Zr8C4O3 (C2/m) by DFT (r2SCAN) -> elastic constant (C46) -0.4 GPa
K₂MgCr₂O₈·2H₂O (#2) by DFT (r2SCAN) -> elastic constant (C45) 1.8 GPa, elastic constant (C46) 1.5 GPa, elastic constant (C56) 4.6 GPa
C4H17B11 (P21/m) by r2SCAN+rVV10 -> elastic constant (C11) 15.0 GPa, elastic constant (C12) 7.4 GPa, elastic constant (C13) 7.8 GPa, elastic constant (C22) 16.1 GPa, elastic constant (C23) 4.5 GPa, elastic constant (C33) 22.4 GPa
Ba6AuIn (R-3) by DFT (r2SCAN) -> elastic constant (C11) 18.8 GPa, elastic constant (C12) 7.5 GPa, elastic constant (C13) 8.0 GPa, elastic constant (C33) 18.3 GPa, elastic constant (C44) 6.0 GPa, elastic constant (C14) -0.5 GPa
C₁₅H₁₃NO (#9) by r2SCAN+rVV10 -> elastic constant (C44) 9.0 GPa, elastic constant (C55) 9.2 GPa, elastic constant (C66) 4.6 GPa, elastic constant (C15) -10.3 GPa, elastic constant (C25) 2.2 GPa, elastic constant (C35) -0.7 GPa
Sr₃Ni₂Zn₂As₄ (#164) by DFT (r2SCAN) -> elastic constant (C11) 136 GPa, elastic constant (C12) 47.2 GPa, elastic constant (C13) 36.9 GPa, elastic constant (C33) 107 GPa, elastic constant (C44) 32.7 GPa, elastic constant (C14) -4.5 GPa
ZrFeAl₃ (#62) by DFT (r2SCAN) -> elastic constant (C11) 195 GPa, elastic constant (C12) 50.5 GPa, elastic constant (C13) 68.3 GPa, elastic constant (C22) 192 GPa, elastic constant (C23) 82.9 GPa, elastic constant (C33) 190 GPa
BaAg₂GeTeSe₃ (#1) by r2SCAN+rVV10 -> elastic constant (C24) -5.4 GPa, elastic constant (C25) 4.2 GPa, elastic constant (C26) -6.7 GPa, elastic constant (C34) -4.4 GPa, elastic constant (C35) 8.5 GPa, elastic constant (C36) -2.1 GPa
ordered Ge₀.₀₆₂₅Si₀.₉₃₇₅ (#1) by DFT (r2SCAN) -> elastic constant (C24) 0.0 GPa, elastic constant (C25) 0.0 GPa, elastic constant (C26) 0.0 GPa, elastic constant (C34) 0.0 GPa, elastic constant (C35) 0.0 GPa, elastic constant (C36) 0.0 GPa
LaCuSe2 (P21/c) by r2SCAN+rVV10 -> elastic constant (C44) 22.7 GPa, elastic constant (C55) 37.8 GPa, elastic constant (C66) 22.5 GPa, elastic constant (C15) -6.1 GPa, elastic constant (C25) 8.6 GPa, elastic constant (C35) -5.7 GPa
ε-Cu3Sb (Pmmn) by DFT (r2SCAN) -> elastic constant (C11) 176 GPa, elastic constant (C12) 98.1 GPa, elastic constant (C13) 94.9 GPa, elastic constant (C22) 160 GPa, elastic constant (C23) 89.0 GPa, elastic constant (C33) 86.3 GPa
InCl₃ (#12) by r2SCAN+rVV10 -> elastic constant (C44) 5.8 GPa, elastic constant (C55) 5.8 GPa, elastic constant (C66) 12.8 GPa, elastic constant (C15) 0.6 GPa, elastic constant (C25) -1.4 GPa, elastic constant (C35) -0.4 GPa